[DFT-LDA] Y6Ga2Al (P-62m), (10-10) surface, 13.5 Å film: work function φ = 3.0 eV
[DFT (PBEsol)] D024 ZrPt3(0001) surface (P63/mmc), 16.2 Å thick: work function φ = 5.1 eV
[r2SCAN meta-GGA] intermetallic TaW5Mo6(001) surface (Immm), 6.7 Å thick: work function φ = 4.8 eV
[r2SCAN meta-GGA] gadolinium lanthanum oxide (GdLa2O3) (P-3m1), (10-10) surface, 12.2 Å thick: work function φ = 3.1 eV